| crystal | symmetry | case | theory | result |
|---|---|---|---|---|
| CuAgGe2N2O2 | Pm | - | RS-DDH | computed smallest direct gap 3.180 eV |
| In3Al2Sb2As3 | R3m | -2% uniaxial strain parallel to [1-100] | r2SCAN0+SOC | computed smallest direct gap 0.843 eV; energy relative to the unstrained structure 3.228 meV/atom; uniaxial tensile stress (negative in compression) -1.810 GPa |
| BaSeO4 | I41/amd | - | GW (G0W0@HSE06) | computed smallest direct gap 7.547 eV |
| CaSiPAs | I212121 | - | DFT (PBEsol) | computed smallest direct gap 1.228 eV |
| BeHg3S2Se2 | Fmm2 | ε_biax = +2% in the (001) plane | vdW-DF-cx | computed smallest direct gap 0.199 eV |
| ordered Mg0.75Zn0.25Se | R-3m | P = 5 GPa | LAK | computed smallest direct gap 2.148 eV |
| yavapaiite-type SrGeP2O8 | C2/m | - | RS-DDH | computed smallest direct gap 8.429 eV |
| Au2SiS3 | Cmc21 | - | SCAN0 | computed smallest direct gap 3.375 eV |